DFT results

Compound; Symmetry; Method; Result
Ba2MgGa4Ge3; P-4m2; r2SCAN; "mean Bader effective charge QB of Ba 1.22 e; mean Bader effective charge QB of Mg 1.37 e; mean Bader effective charge QB of Ga -0.44 e; mean Bader effective charge QB of Ge -0.69 e"
Sr2Au3 intermetallic; R-3m, No. 166; r2SCAN; "mean Bader effective charge QB of Sr 1.43 e; mean Bader effective charge QB of Au -0.95 e"
nickel cobalt telluride Ni3CoTe8; C2/m, No. 12; r2SCAN+rVV10; "mean Bader effective charge QB of Ni 0.06 e; mean Bader effective charge QB of Co 0.12 e; mean Bader effective charge QB of Te -0.04 e"
K2CaZn2Se4; C2/m; r2SCAN+rVV10; "mean Bader effective charge QB of K 0.82 e; mean Bader effective charge QB of Ca 1.48 e; mean Bader effective charge QB of Zn 0.76 e; mean Bader effective charge QB of Se -1.16 e"